{"formula": "Si–O cleavage reaction Si(CH₃)₂(OH)–OSi(OH)₃ + F⁻ + NH₄⁺ in water (cluster model of low-k OSG)", "case": "explicit solvation by 3 extra waters, 1 molar etchant in preassociated form, associative channel", "xc": "r2SCAN-D4/SMD//B3LYP-D4", "remark": "this method missed its lab check", "Gibbs free energy barrier at 25 °C (largest rise from the reactants or any preceding minimum) [kJ/mol]": 69.7, "log10 of the reaction rate per bond in 1/s from the Eyring equation at 25 °C with the preassociated etchant complex at 1 M": 0.6}
{"formula": "monoclinic HfO₂", "case": "pair made of a Ti atom occupying a Hf lattice site and a N interstitial defect, net magnetization 1 μB (q = 0), 0 μB (q = -1)", "xc": "DD-r2SCAN + one-dimensional multiphonon theory with HSE06 coupling", "remark": "one charge is never the lowest (negative U); depends on where the coupling is taken; such values missed their lab check badly, and real capture can be far faster", "direct multiphonon electron capture cross-section at 300 K, charge state 0 [cm²]": 3e-23}
{"formula": "4H-SiC", "case": "pair made of a vanadium atom occupying a Si lattice site and a C vacancy, on the hexagonal C and hexagonal Si sites, net moment 2 μB at charge +1 and 1 μB at charge 0", "xc": "DD-r2SCAN", "remark": "the spin is unsure; such values missed their lab check", "luminescence band width at 0 K for capture of a hole by the defect with charge 0 [eV]": 0.39}
{"formula": "alpha-Al2O3", "sg": "R-3c", "case": "Si on Al's site next to Si on Al's site, charge +1, spin 1/2, about C1 symmetry, nucleus: Si with 6 O at 1.70 to 1.89 Å, part of the defect, 3.77 Å from the atom with the most spin", "xc": "DD-PBE0 on HSE06 geometries", "remark": "this charge is never the stable one; the isotropic part lacks core polarization", "A_iso(²⁹Si) [MHz]": -25.6, "anisotropic HF interaction constant b for ²⁹Si (defined by A∥ = a + 2b) [MHz]": -1.18}
{"formula": "OH-terminated α-cristobalite SiO₂(101) with 4.9 single Si-OH groups per nm²", "case": "band of the bend of OH bonded to Hf (mixed with the torsion of OH bonded to Si; one mode per cell) at the reacting site after the step O-HfCl3* + H2O → O-HfCl2(OH)* + HCl (earlier: HfCl4 binds at O-H and loses Cl as HCl), cell area 1.6 nm²", "xc": "rev-vdW-DF2", "remark": "not checked against measurements; the product may have lower forms; less sure, as it couples to atoms that were held", "IR intensity per cell with the field normal to the surface [km/mol]": 21}
{"formula": "cluster of 5 Co atoms on the bare IrO₂(110) surface", "case": "adsorption only, no surface reaction", "xc": "r2SCAN+rVV10", "remark": "this method missed its lab check; may include a change of the surface itself; the thin slab distorts", "ΔE(upright or heaped − flat-lying) [eV]": 0.19}
{"formula": "bare tetragonal SrTiO3(001), SrO-ended", "case": "ordered monolayer of the sulfonic acid C18H38O3S (R-SO3H → RSO3* + H*, R = octadecyl, H* on a surface anion), 4.95 molecules per nm², 3 per cell", "xc": "optB88-vdW on rev-vdW-DF2 geometries", "remark": "not checked against measurements", "average reaction energy per adsorbate (uncoated surface and gas as reference, negative = favourable) [eV]": -4.76}
{"formula": "Si", "sg": "Fd-3m", "case": "interstitial S at the perfect 60° dislocation, Burgers vector 1/2⟨110⟩, line along ⟨110⟩, glide plane (111), core structure: glide set, with a 5/7 ring and its core atoms paired along the line, one defect per 15.4 Å of line", "xc": "DFT (r2SCAN)", "nearest-neighbour distance of S in the bulk, charge state 0 [Å]": 2.10, "Löwdin charge of S in the bulk, charge state 0 [e]": -0.22, "defect-induced volume change upon relaxation in the bulk, charge 0 [Å^3]": 18.8}
{"formula": "Ga_As defect near the HfO₂-on-GaAs(110) interface", "case": "5.2 Å into the GaAs from interface 1, the upper (110) face of GaAs against HfO2, at a site bonded to 4 Ga, Fermi level at the VBM of GaAs, against α-Ga and grey As", "xc": "HISS", "remark": "one site in one model; a hybrid's energy for a metal is a doubtful reference; not checked against measurements", "E_form(q = +1) [eV]": 2.58, "E_form(q = 0) [eV]": 2.73, "E_form(q = -1) [eV]": 3.43, "E_form(q = -2) [eV]": 4.23}
{"formula": "cubic La2O3", "sg": "Ia-3", "case": "interstitial Pt, with the pure elements as reservoirs", "xc": "hybrid DFT (HSE06)", "remark": "a lower state may be missing; a hybrid suits this metal reservoir poorly; not checked against measurements", "formation energy ΔE_f with the Fermi level at the center of the bandgap [eV]": 2.32, "lowest-formation-energy charge state at midgap [e]": 0.00, "defect formation energy of the +4 charge state for E_F at the valence band edge [eV]": -4.93, "defect formation energy of the +2 charge state for E_F at the valence band edge [eV]": -2.01, "defect formation energy of the 0 charge state for E_F at the valence band edge [eV]": 2.32}
{"formula": "clean Pt(111) surface", "case": "surface Pt atom (bonded to H and 9 Pt; level with the adsorbate-free surface's top heavy atom; one of 3 alike) beside the adsorbed product of the step SiH4 → SiH3* + H*, adsorption density 0.94 nm⁻²", "xc": "r2SCAN on r2SCAN+rVV10 geometries", "remark": "the program warned about the relaxation's electronic state; the product may have lower forms", "Bader charge on Pt in the ground state [e]": -0.02, "Pt Bader charge (core-hole state, incl. hole charge) [e]": 0.04}
{"formula": "a Si dangling bond (backed by two Si and one O) near the interface of HfO2 on Si(001)", "case": "0.4 Å into the Si from interface 1, the upper (001) face of Si against HfO2, total charge 0, reaction: Si-H + H2O → Si-OH + H2", "xc": "HISS", "remark": "one path at one site in one model; not checked against measurements", "reverse activation energy [eV]": 2.16}
{"formula": "free-standing (111) slab of polar orthorhombic (Pca21) ZrO₂ with 2 cation layers", "case": "polar axis along c, 4 × (O → 2 F) per face per 46 Å² cell, face polarity as cut", "xc": "LDA on r2SCAN+rVV10 geometries", "remark": "not checked against measurements; the film left that phase as it relaxed, and what it became depends on the search; the phase may yet survive in DFT", "vacuum level on the side the polarization points toward minus that on the opposite side [eV]": -0.11}
{"formula": "adsorbed NF₃ on a bare β-Si₃N₄ (0001) surface", "case": "coverage 0.67 per nm², reacted: split into N (on N) and 3 × F (on Si), 3 F-N bonds opened", "xc": "ωB97M-V//r2SCAN+rVV10", "remark": "not checked against measurements; the surface is metastable, as it has a lower form; other products may be lower", "reactive adsorption energy from the gas (negative if exothermic) [eV]": -13.49}
{"formula": "an adatom of As on free-standing monolayer 2H-WSe2", "xc": "hybrid DFT (HSE06)", "remark": "the same atoms are lower as another defect; not checked against measurements", "formation energy in the neutral charge state (μ_As from bulk As) [eV]": 2.70}
{"formula": "additional titanium atom in the amorphous La₂O₃ matrix", "case": "E_F − E_VBM = E_g/2", "xc": "HSE06 on r2SCAN geometries", "remark": "not checked against measurements; a learned potential made the glass; this method may prefer other sites", "energetically favoured charge state [e]": 4}
{"formula": "the reaction Ti(N(CH3)2)2Cl2* + SiI3* → Ti(N(CH3)2)2Cl* + SiClI3* on Si-terminated C49-TiSi2(021) (axes a < c < b)", "xc": "r2SCAN+rVV10//rev-vdW-DF2", "remark": "this method puts whole depositions too far uphill; the surface itself rearranges; an adsorbate has partly split", "reaction energy relative to isolated adsorbed species, without coadsorbate interactions [eV]": 1.22}
{"formula": "O vacancy near the interface of HfO2/SiO2 on Si(001) (model 2)", "case": "second SiO₂/HfO₂ interface (3), 2.8 Å into the amorphous SiO₂, at a site bonded to 2 Si", "xc": "hybrid DFT (HSE06)", "remark": "one site in one model; a metastable level; the carrier is trapped on other atoms nearby; its rebonding leaves an atom further out short of a bond; the defect moves or rebonds away from this site; not converged with the cell's size; this method missed its lab check; includes rebonding", "total mass-weighted displacement, +2/+1 [amu^½ Å]": 16.3}
{"formula": "wurtzite AlN", "sg": "P6₃mc", "case": "Mn atom occupying an Al lattice site, charge -1, spin 5/2, about C3v symmetry, nucleus: N with 4 Al at 1.89 to 1.90 Å, 3.09 Å from the atom with the most spin", "xc": "r2SCAN on HSE06 geometries", "remark": "in a test radical the isotropic part was over 25% off the all-electron value", "isotropic ¹⁴N hfcc [MHz]": 1.14, "dipolar hyperfine coupling T of ¹⁴N (A∥ = A_iso + 2T) [MHz]": 0.30}
{"formula": "gaseous ReMe4", "case": "name: tetramethylrhenium", "xc": "G0W0@ωB97X-D3(BJ)//ωB97X-D3(BJ)", "remark": "not checked against measurements", "binding energy of occupied level 1, counted from the highest, with levels of like energy grouped [eV]": 6.1, "binding energy of occupied level 2, counted from the highest, with levels of like energy grouped [eV]": 6.7, "binding energy of occupied level 3, counted from the highest, with levels of like energy grouped [eV]": 7.4, "binding energy of occupied level 4, counted from the highest, with levels of like energy grouped [eV]": 10.2, "binding energy of occupied level 5, counted from the highest, with levels of like energy grouped [eV]": 10.5, "binding energy of occupied level 6, counted from the highest, with levels of like energy grouped [eV]": 10.6}
{"formula": "Rh(CH₂CHCH₂)₃* on I-precovered Rh(111), 3.8 I nm⁻²", "case": "surface cell area 1.57 nm²", "xc": "optB88-vdW//rev-vdW-DF2", "remark": "the same calculation in rev-vdW-DF2 missed its lab check on clean surfaces", "chemisorption or physisorption energy (negative if bound) [eV]": -1.24}
{"formula": "O dangling bond (backed by three Hf) with added H near the interface of amorphous HfO2 on monolayer WS2", "case": "z = 1.9 Å into amorphous HfO₂, with z = 0 at interface 1", "xc": "r2SCAN+rVV10", "remark": "one site in one model; a lower structure may be missing; not checked against measurements", "binding energy relative to a free H atom, positive if bound, Fermi level at the valence-band top of 1L WS₂ [eV]": 4.22, "energy to remove the bound H as a free atom, with E_F at mid-gap in monolayer WS₂ [eV]": 3.37, "binding energy of H relative to the free atom (positive = bound), Fermi energy at the conduction band edge of monolayer WS₂ [eV]": 2.51}
{"formula": "otherwise bare Si₀.₅Ge₀.₅(001)-2×1 surface, biaxially strained by −2.0% to match the in-plane lattice of Si", "case": "reaction Si2H5* → SiH2* + SiH3* (decomposition of an adsorbed fragment; the group's SiH3 moves to a surface Si atom that is two bonds from its site, and its Si atom bonds to a surface Ge atom that is two bonds from its site) at the two atoms of one dimer (Si-Si2H5 and Si-H), 2.36 nm² surface cell", "xc": "rev-vdW-DF2//r2SCAN+rVV10", "remark": "r2SCAN+rVV10 missed its lab check on barriers; a lower path may exist; one random arrangement of the alloy; the reference surface isn't in its lowest form", "activation energy from the start of the reaction path [eV]": 1.77}
{"formula": "reaction Co(tmeda)Cl2(g) + 2/7 O2(g) → Co(s) + 6/7 tmeda(g) + 2/7 HCN(g) + 4/7 CO(g) + 2 HCl(g)", "case": "tmeda: tetramethylethylenediamine", "xc": "rev-vdW-DF2", "remark": "this method missed its lab check, putting depositions too far uphill", "ΔE_elec of reaction [eV]": 0.88, "ΔG at 200 °C with each gas at 1 bar [eV]": -1.12, "ΔG at 300 °C with each gas at 1 bar [eV]": -1.46, "ΔG at 400 °C with each gas at 1 bar [eV]": -1.81}